Calculated properties

TlCuFe2Se4 [#91] was studied in r²SCAN+rVV10, where its formation energy equals -0.37 eV per atom.
Measurements on MnV2O6 (C2/m) find a formation enthalpy of -477.9 kcal/mol (powder, 298.15 K, from the elements, solution calorimetry). brannerite-type MnV2O6 [#12] was studied in r²SCAN+U+rVV10, where its formation energy equals -2.32 eV per atom.
BaMg3In [#107] was studied in r2SCAN meta-GGA, where its formation energy equals -0.21 eV per atom.
K2NaPdF6 [#139] was studied in r2SCAN meta-GGA, where its formation energy equals -2.48 eV per atom.
Nd2Ru3Si3 [#129] was studied in r2SCAN meta-GGA, where its formation energy equals -0.90 eV per atom.
Experiment gives Li2MoO4 (R-3) a formation enthalpy of -363.36 kcal/mol (298 K). Li2MoO4 [#7] (spin-paired calculation) was studied in r2SCAN meta-GGA, where its formation energy equals -2.29 eV per atom.
Within r²SCAN+U, MnPt3O4 [#65] is found to have a formation energy of -0.87 eV per atom.
Within r2SCAN meta-GGA, GdMn3B2 [#191] is found to have a formation energy of -0.30 eV per atom.
Eu2BS3Br [#9] was studied in r²SCAN+rVV10, where its formation energy equals -1.66 eV per atom.
Within r²SCAN+rVV10, Li2CaI4 [I-4] is found to have a formation energy of -1.47 eV per atom.
Within r²SCAN+rVV10, Na8O(O2)(OH)4 [C2/m] is found to have a formation energy of -1.37 eV per atom.
Mn2PtS3Cl2 [#164] was studied in r²SCAN+rVV10, where its formation energy equals -1.05 eV per atom.
Within DFT (PBE), Li4NiWO6 [#5] is found to have a formation energy of -1.93 eV per atom.
Within r2SCAN meta-GGA, ZrAuCd [P-62m] (no spin) is found to have a formation energy of -0.42 eV per atom.
Zn2HfSe4 [Cccm] was studied in r²SCAN+rVV10, where its formation energy equals -0.84 eV per atom.
Within r²SCAN+rVV10, Na2Pd4Pt3S8 [Immm] is found to have a formation energy of -0.64 eV per atom.
Experiment gives UO2Cl2 (Pnma) a formation enthalpy of -1243.9 kJ/mol (298.15 K). UO2Cl2 [R-3] was studied in r²SCAN+U, where its formation energy equals -2.49 eV per atom.
Within r²SCAN+rVV10, Tl4(CO3)ICl [#25] is found to have a formation energy of -1.09 eV per atom.
TiV2Si4Sb2 [#63] was studied in DFT (PBE), where its formation energy equals -0.38 eV per atom.
orthorhombic inverse perovskite Ca3GeO [#62] was studied in r2SCAN meta-GGA, where its formation energy equals -1.74 eV per atom.
SrCr2O4 [Fd-3m] was studied in r2SCAN meta-GGA, where its formation energy equals -2.54 eV per atom.
Within r²SCAN+rVV10, CsAg2I3 [#63] is found to have a formation energy of -0.79 eV per atom.
Lu2Ge2O7 [#92] was studied in r2SCAN meta-GGA, where its formation energy equals -2.82 eV per atom.
Within r2SCAN meta-GGA, KCuGaF6 [#99] is found to have a formation energy of -2.59 eV per atom.